bare Ge(100), with buckled dimers (p(2×2)), reaction Si3H8 → SiH2(SiH3)* + SiH3*, 1.28 nm² cell | r2SCAN+rVV10 | length of the new Si-Ge bond in the product (shorter of two): 2.37 Å | length of the new Si-Ge bond in the product (longer of two): 2.40 Å
Cl/Si$_{0.5}$Ge$_{0.5}$(100)-(2×1) (two Cl per dimer, one on each atom), reaction SiCl4 → SiCl3* + Cl* (opening one of the surface's Si-Ge bonds), 1.22 nm² supercell | r2SCAN+rVV10 (remark: one random arrangement of the alloy) | d(Si–Ge) of the new bond in the product: 2.45 Å | d(Cl–Si) of the new bond in the product: 2.07 Å